Task: estimate the r2SCAN+rVV10 + harmonic transition-state theory on rescaled rev-vdW-DF2 geometries and vibrations result for O diffusion into the Ni/Si-terminated NiSi(010) surface (axes b < a < c, 1.7 O atoms/nm², from its most stable site up to 2.15 Å deep to that 2.15 to 4.3 Å deep) (remark: not checked against measurements; rough, as the saddle is mainly a motion of other atoms; the saddle leads to a state with a displaced host atom).
Answer: log10 k (k in s⁻¹) at 200 °C 6.7, log10 k (k in s⁻¹) at 300 °C 7.8 and log10 k (k in s⁻¹) at 400 °C 8.6

Task: estimate the r2SCAN+rVV10 + harmonic transition-state theory on rescaled rev-vdW-DF2 geometries and vibrations result for subsurface N migration toward the Si-terminated (112) surface of tetragonal-phase WSi₂ (the most weakly bound atom of an adsorbed layer of 4.8 N atoms/nm² (4 per cell), with the others left on the surface, from its most stable site 2.15 to 4.3 Å deep to that up to 2.15 Å deep) (remark: not checked against measurements).
Answer: log10 k (k in s⁻¹) at 200 °C 6.6, log10 k (k in s⁻¹) at 300 °C 7.8 and log10 k (k in s⁻¹) at 400 °C 8.6

Task: estimate the r2SCAN+rVV10 + harmonic transition-state theory on rescaled rev-vdW-DF2 geometries and vibrations result for outward diffusion of H at the stepped Rh(211) surface (the most weakly bound atom of an adsorbed layer of 15.5 H atoms/nm² (11 per cell), with the others left on the surface, from its most stable site up to 2.15 Å deep to that on the surface, no tunneling) (remark: not checked against measurements; the slab may have a lower magnetic state).
Answer: log10 k (k in s⁻¹) at 200 °C 10.6, log10 k (k in s⁻¹) at 300 °C 11.0 and log10 k (k in s⁻¹) at 400 °C 11.3

Q: What does r2SCAN+rVV10 + harmonic transition-state theory on rescaled rev-vdW-DF2 geometries and vibrations give for outward diffusion of N at the Si-terminated ZrSi2(021) surface (axes c < a < b, the most weakly bound atom of an adsorbed layer of 9.8 N atoms/nm² (6 per cell), with the others left on the surface, from its most stable site 2.58 to 5.16 Å deep to that up to 2.58 Å deep) (remark: not checked against measurements; the layer reconstructs the surface, and other reconstructions may be lower)?
A: The log10 k (k in s⁻¹) at 200 °C is 6.7, the log10 k (k in s⁻¹) at 300 °C is 7.8 and the log10 k (k in s⁻¹) at 400 °C is 8.6.

Q: What does transition-state theory on r2SCAN+rVV10 give for the reaction Si-H + H2 → Si-H + H2 of one molecule with one Si-H bond in silicon-rich amorphous SiN:H network in which H makes up 13% of the atoms (Si₅₂N₅₆H₁₆ cell) (at one 1.48 Å bond picked for a low product, with the attacked Si bonded to 2 H and 2 N, and the leaving H to 1 Si) (remark: not checked against measurements; the glass is a bond-switching model; other bonds change too; may be several orders of magnitude too high; no tunnelling or back reaction)?
A: The lg k at 25 °C (rate constant k in s⁻¹, reactant molecule already beside the bond) is -30.3 and the log₁₀ k_eff (effective rate per bond in s⁻¹, equilibrium with 1 bar gas, 25 °C) is -36.0.

Q: What does RPBE + harmonic transition-state theory on rescaled rev-vdW-DF2 geometries and vibrations give for O out-diffusion at the Al/Co-terminated CoAl(110) surface (the most weakly bound atom of an adsorbed layer of 4.4 O atoms/nm² (3 per cell), with the others left on the surface, from its most stable site up to 2.15 Å deep to that on the surface) (remark: not checked against measurements; a lower route may have been missed; the saddle leads to a state with another adatom moved)?
A: The log10 k (k in s⁻¹) at 200 °C is 7.6, the log10 k (k in s⁻¹) at 300 °C is 8.5 and the log10 k (k in s⁻¹) at 400 °C is 9.2.

Task: estimate the RPBE + harmonic transition-state theory on rescaled rev-vdW-DF2 geometries and vibrations result for subsurface F migration toward the Si-terminated (112) surface of tetragonal-phase MoSi₂ (the most weakly bound atom of an adsorbed layer of 9.7 F atoms/nm² (8 per cell), with the others left on the surface, from its most stable site 2.15 to 4.3 Å deep to that up to 2.15 Å deep) (remark: not checked against measurements; a whole plane shifted sideways, so it may depend on the slab's size; a lower route may have been missed).
Answer: log10 k (k in s⁻¹) at 200 °C 7.4, log10 k (k in s⁻¹) at 300 °C 8.3 and log10 k (k in s⁻¹) at 400 °C 9.0

Q: What does RPBE + harmonic transition-state theory on rescaled rev-vdW-DF2 geometries and vibrations give for outward N diffusion at ScSi(010) (Sc-terminated) (axes c < a < b, the most weakly bound atom of an adsorbed layer of 5.2 N atoms/nm² (3 per cell), with the others left on the surface, from its most stable site 2.15 to 4.3 Å deep to that up to 2.15 Å deep) (remark: not checked against measurements)?
A: The log10 k (k in s⁻¹) at 200 °C is 0.4, the log10 k (k in s⁻¹) at 300 °C is 2.6 and the log10 k (k in s⁻¹) at 400 °C is 4.1.

Q: What does RPBE + harmonic transition-state theory on rescaled rev-vdW-DF2 geometries and vibrations give for F migration toward the surface in the N-terminated ε-phase TaN(10-11) slab (the most weakly bound atom of an adsorbed layer of 4.8 F atoms/nm² (4 per cell), with the others left on the surface, from its most stable site 2.15 to 4.3 Å deep to that up to 2.15 Å deep) (remark: not checked against measurements; the saddle leads to a state with a displaced host atom)?
A: The log10 k (k in s⁻¹) at 200 °C is 3.1, the log10 k (k in s⁻¹) at 300 °C is 4.8 and the log10 k (k in s⁻¹) at 400 °C is 6.1.

Task: estimate the BEEF-vdW + harmonic transition-state theory on rescaled rev-vdW-DF2 geometries and vibrations result for inward diffusion of N at the Pt(111) surface (the most weakly bound atom of an adsorbed layer of 10.6 N atoms/nm² (5 per cell), with the others left on the surface, from its most stable site up to 2.15 Å deep to that 2.15 to 4.3 Å deep) (remark: not checked against measurements).
Answer: log10 k (k in s⁻¹) at 200 °C 1.8, log10 k (k in s⁻¹) at 300 °C 3.8 and log10 k (k in s⁻¹) at 400 °C 5.2

Task: estimate the r2SCAN+rVV10 + harmonic transition-state theory on rescaled rev-vdW-DF2 geometries and vibrations result for outward N diffusion at NiAl(100) (Al-terminated) (1.5 N atoms/nm², from its most stable site 2.15 to 4.3 Å deep to that up to 2.15 Å deep) (remark: not checked against measurements; run without spin, though it may be magnetic).
Answer: log10 k (k in s⁻¹) at 200 °C 8.2, log10 k (k in s⁻¹) at 300 °C 9.0 and log10 k (k in s⁻¹) at 400 °C 9.6

Q: What does transition-state theory on r2SCAN+rVV10 give for the reaction In-O + H2 → In-H + H-O of one molecule with one In-O bond in a-InGaZnO₄ (at one 2.18 Å bond picked as typical, with the attacked In bonded to 5 O, and the leaving O to 1 Ga, 1 Zn and 1 In at angles of 114° and 126° to the bond) (remark: not checked against measurements; a learned potential made the glass; the search is unsure in glasses with a metal; reducing the cations instead may be far more favourable; no tunnelling or back reaction)?
A: The lg k at 400 °C (rate constant k in s⁻¹, reactant molecule already beside the bond) is 10.1, the log₁₀ k_eff (effective rate per bond in s⁻¹, equilibrium with 1 bar gas, 400 °C) is -6.2, the lg k at 900 °C (rate constant k in s⁻¹, reactant molecule already beside the bond) is 11.3 and the log₁₀ k_eff (effective rate per bond in s⁻¹, equilibrium with 1 bar gas, 900 °C) is -0.8.

Task: estimate the RPBE + harmonic transition-state theory on rescaled rev-vdW-DF2 geometries and vibrations result for nitrogen ingress at the stepped (211) face of iridium (the most weakly bound atom of an adsorbed layer of 9.6 N atoms/nm² (7 per cell), with the others left on the surface, from its most stable site up to 2.15 Å deep to that 2.15 to 4.3 Å deep) (remark: not checked against measurements).
Answer: log10 k (k in s⁻¹) at 200 °C -4.4, log10 k (k in s⁻¹) at 300 °C -1.3 and log10 k (k in s⁻¹) at 400 °C 0.8

Q: What does transition-state theory on r2SCAN+rVV10 give for the reaction Si-C + HCl → Si-Cl + H-C of one molecule with one Si-C bond in non-crystalline SiC hydrogenated to 42 at.% H (cell formula Si₄₀C₄₄H₆₀) (at one 1.95 Å bond picked as typical, with the attacked Si bonded to 1 H and 3 C, and the leaving C to 4 Si at angles of 108°, 109° and 110° to the bond) (remark: not checked against measurements; the glass is a bond-switching model; may be several orders of magnitude too high; the highest of 2 saddles; a higher saddle may lie on the way; no tunnelling or back reaction)?
A: The lg k at 25 °C (rate constant k in s⁻¹, reactant molecule already beside the bond) is -23.8 and the log₁₀ k_eff (effective rate per bond in s⁻¹, equilibrium with 1 bar gas, 25 °C) is -44.0.

Task: estimate the r2SCAN+rVV10 + harmonic transition-state theory on rescaled rev-vdW-DF2 geometries and vibrations result for inward diffusion of O at the Si-terminated C49-TiSi₂(021) surface (axes a < c < b, 1.2 O atoms/nm², from its most stable site up to 2.37 Å deep to that 2.37 to 4.73 Å deep) (remark: not checked against measurements; the real surface would probably be partly covered by its own adatoms; metastable, as a structure with a displaced host atom lies lower).
Answer: log10 k (k in s⁻¹) at 200 °C 0.4, log10 k (k in s⁻¹) at 300 °C 2.6 and log10 k (k in s⁻¹) at 400 °C 4.2

Q: What does BEEF-vdW + harmonic transition-state theory on rescaled rev-vdW-DF2 geometries and vibrations give for inward hopping of F at the Si termination of TaSi₂(10-12) (the most weakly bound atom of an adsorbed layer of 9.8 F atoms/nm² (10 per cell), with the others left on the surface, from its most stable site on the surface to that up to 2.15 Å deep) (remark: not checked against measurements; the layer reconstructs the surface, and other reconstructions may be lower; metastable, as a structure with a displaced host atom lies lower; a lower minimum on the outer side makes the barrier from there higher; the saddle leads to a state with another adatom moved)?
A: The log10 k (k in s⁻¹) at 200 °C is -22.4, the log10 k (k in s⁻¹) at 300 °C is -16.3 and the log10 k (k in s⁻¹) at 400 °C is -11.9.

Q: What does transition-state theory on r2SCAN+rVV10 give for the reaction Si-O + H2 → Si-H + H-O of one molecule with one Si-O bond in B-doped silica glass with B/Si = 4/15 (simulated as Si₃₀B₈O₇₂) (at one 1.62 Å bond picked for a low transition state, with the attacked Si bonded to 4 O, and the leaving O to 1 B and 1 Si at an angle of 136° to the bond) (remark: not checked against measurements; the glass is a bond-switching model; may be several orders of magnitude too high; no tunnelling or back reaction)?
A: The lg k at 25 °C (rate constant k in s⁻¹, reactant molecule already beside the bond) is -31.6 and the log₁₀ k_eff (effective rate per bond in s⁻¹, equilibrium with 1 bar gas, 25 °C) is -33.1.

Task: estimate the BEEF-vdW + harmonic transition-state theory on rescaled rev-vdW-DF2 geometries and vibrations result for outward diffusion of N at the Cu(110) surface (1.8 N atoms/nm², from its most stable site 2.15 to 4.3 Å deep to that up to 2.15 Å deep) (remark: the same calculation in rev-vdW-DF2 missed its lab check; a whole plane shifted sideways, so it may depend on the slab's size).
Answer: log10 k (k in s⁻¹) at 200 °C 6.5, log10 k (k in s⁻¹) at 300 °C 7.7 and log10 k (k in s⁻¹) at 400 °C 8.5

Q: What does transition-state theory on r2SCAN+rVV10 give for the reaction S-S + H2O → S-OH + H-S of one molecule with one S-S bond in amorphous GeS2 (at one 2.06 Å bond picked for a low transition state, with the attacked S bonded to 1 S and 1 Ge, and the leaving S to 1 S and 1 Ge at an angle of 106° to the bond) (remark: not checked against measurements; a learned potential made the glass; other bonds change too; may be several orders of magnitude too high; no tunnelling or back reaction)?
A: The lg k at 25 °C (rate constant k in s⁻¹, reactant molecule already beside the bond) is -22.7 and the log₁₀ k_eff (effective rate per bond in s⁻¹, equilibrium with 1 bar gas, 25 °C) is -26.0.